{"formula": "La3Th2Sn3C", "sg": "P63/mcm", "xc": "r2SCAN+rVV10", "net spin moment [Bohr magnetons per atom]": 0.0}
{"formula": "orthorhombic Cs2TiSe3", "sg": "Cmcm", "xc": "r2SCAN+rVV10", "net spin moment [Bohr magnetons per atom]": 0.0}
{"formula": "hexagonal ScRh4Al6", "sg": "P-6m2", "xc": "r2SCAN meta-GGA", "net spin moment [Bohr magnetons per atom]": 0.0}
{"formula": "rhombohedral Li2PdAg2", "sg": "R-3m", "xc": "r2SCAN meta-GGA", "net spin moment [Bohr magnetons per atom]": 0.0}
{"formula": "monoclinic BaScBr5", "sg": "C2/c", "xc": "r2SCAN+rVV10", "net spin moment [Bohr magnetons per atom]": 0.0}
{"formula": "monoclinic RbNaNb2O6", "sg": "Pm", "xc": "r2SCAN meta-GGA", "net spin moment [Bohr magnetons per atom]": 0.0}
{"formula": "cubic Ta3Co3Sb4", "sg": "I-43d", "xc": "r2SCAN meta-GGA", "net spin moment [Bohr magnetons per atom]": 0.0}
{"formula": "cubic Na3VO4", "sg": "P-43m", "xc": "r2SCAN meta-GGA", "net spin moment [Bohr magnetons per atom]": 0.0}
{"formula": "tetragonal SrScHO2", "sg": "P4/mmm", "xc": "r2SCAN meta-GGA", "net spin moment [Bohr magnetons per atom]": 0.0}
{"formula": "monoclinic BaPr2Zn4S8", "sg": "P2/m", "xc": "r2SCAN meta-GGA", "remark": "4f moments left out", "net spin moment [Bohr magnetons per atom]": 0.0}
{"formula": "CaTiGeO5", "sg": "Cc", "xc": "r2SCAN meta-GGA", "net spin moment [Bohr magnetons per atom]": 0.0}
{"formula": "LiSrSb", "sg": "Pnma", "xc": "HSE06+D3", "net spin moment [Bohr magnetons per atom]": 0.0}
{"formula": "tetragonal LaCu2Ge2", "sg": "I4/mmm", "xc": "r2SCAN meta-GGA", "net spin moment [Bohr magnetons per atom]": 0.0}
{"formula": "cubic SrPd", "sg": "Fm-3m", "xc": "r2SCAN meta-GGA", "net spin moment [Bohr magnetons per atom]": 0.0}
{"formula": "monoclinic TlAlF4", "sg": "C2/c", "xc": "HSE06 hybrid DFT", "net spin moment [Bohr magnetons per atom]": 0.0}
{"formula": "orthorhombic SrSnO3", "sg": "Pnma", "xc": "r2SCAN meta-GGA", "net spin moment [Bohr magnetons per atom]": 0.0}
{"formula": "tetragonal Mg2Cd", "sg": "I4/mmm", "xc": "r2SCAN meta-GGA", "net spin moment [Bohr magnetons per atom]": 0.0}
{"formula": "hexagonal Rh2Te3", "sg": "P6322", "xc": "r2SCAN meta-GGA", "net spin moment [Bohr magnetons per atom]": 0.0}
{"formula": "tetragonal Th2Sb3Se", "sg": "P4mm", "xc": "GGA-PBEsol", "net spin moment [Bohr magnetons per atom]": 0.0}
{"formula": "trigonal NaBaAu2Sb2", "sg": "P-3m1", "xc": "GGA-PBEsol", "net spin moment [Bohr magnetons per atom]": 0.0}
{"formula": "chalcopyrite ZnSnP2", "sg": "I-42d", "xc": "r2SCAN meta-GGA", "net spin moment [Bohr magnetons per atom]": 0.0}
{"formula": "cubic Sc4GeAs3", "sg": "Pm-3m", "xc": "r2SCAN meta-GGA", "net spin moment [Bohr magnetons per atom]": 0.0}
{"formula": "cubic BaCrH3", "sg": "Pm-3m", "xc": "r2SCAN+rVV10", "net spin moment [Bohr magnetons per atom]": 0.9}
{"formula": "AgLaO2", "sg": "R-3m", "xc": "r2SCAN meta-GGA", "net spin moment [Bohr magnetons per atom]": 0.0}
{"formula": "orthorhombic CsAgTiSe3", "sg": "Cmcm", "xc": "r2SCAN+rVV10", "remark": "the magnetic order is undecided", "net spin moment [Bohr magnetons per atom]": 0.0}
{"formula": "tetragonal TlAuCl4", "sg": "P4/mcc", "xc": "r2SCAN+rVV10", "net spin moment [Bohr magnetons per atom]": 0.0}
{"formula": "orthorhombic CuSi2P3", "sg": "Imm2", "xc": "r2SCAN meta-GGA", "net spin moment [Bohr magnetons per atom]": 0.0}
{"formula": "monoclinic Ba2LaN2Cl", "sg": "Pc", "xc": "r2SCAN+rVV10", "net spin moment [Bohr magnetons per atom]": 0.0}
{"formula": "orthorhombic Tl2Cu2HfSe4", "sg": "C222", "xc": "r2SCAN+rVV10", "net spin moment [Bohr magnetons per atom]": 0.0}
{"formula": "tetragonal LaZn2Sn2", "sg": "I4/mmm", "xc": "GGA-PBEsol", "net spin moment [Bohr magnetons per atom]": 0.0}
{"formula": "ZrSCl", "sg": "Cmcm", "xc": "r2SCAN+rVV10", "net spin moment [Bohr magnetons per atom]": 0.0}
{"formula": "monoclinic Rb2Sn2O3", "sg": "C2/c", "xc": "r2SCAN+rVV10", "net spin moment [Bohr magnetons per atom]": 0.0}